LDA run on polar orthorhombic (Pca21) HfO2 with Mg on 3.12% of the cation sites and Nb on 6.25% of the cation sites, stress-free, one quasi-random Hf29Nb2MgO64 cell, single domain, axis 1 the long one and 3 along the polarization as counted from fluorite (remark: not checked against measurements) finished: e33 piezoelectric coefficient = -1.48 C m⁻², e31 piezoelectric coefficient = -1.40 C m⁻², e32 piezoelectric coefficient = -1.40 C m⁻², e15 piezoelectric coefficient = -0.18 C m⁻², e24 piezoelectric coefficient = 0.72 C m⁻²
PBEsol run on polar orthorhombic (Pca21) Hf0.5Zr0.5O2 with Si on 3.12% of the cation sites and Ce on 3.12% of the cation sites, stress-free, one quasi-random Hf15Zr15SiCeO64 cell, single domain, axis 1 the long one and 3 along the polarization as counted from fluorite (remark: not checked against measurements) finished: e33 piezoelectric coefficient = -1.29 C m⁻², e31 piezoelectric coefficient = -1.41 C m⁻², e32 piezoelectric coefficient = -1.54 C m⁻², e15 piezoelectric coefficient = -0.15 C m⁻², e24 piezoelectric coefficient = 0.78 C m⁻²
HSE06 run on Al- and Cl-doped o-ZrO₂ (Pca2₁), Al on 3.12% of cation sites and Cl on 1.56% of anion sites, stress-free, one quasi-random Zr31AlO63Cl cell, single domain, axis 1 the long one and 3 along the polarization as counted from fluorite (remark: not checked against measurements) finished: e33 piezoelectric coefficient = -1.64 C m⁻², e31 piezoelectric coefficient = -2.50 C m⁻², e32 piezoelectric coefficient = -2.00 C m⁻², e15 piezoelectric coefficient = -0.44 C m⁻², e24 piezoelectric coefficient = 0.55 C m⁻²